Computed values

Calculations on SnSeS (P3m1) (4 + 4 superlattice) with MVS yield a CBM effective mass of 0.40 m_e.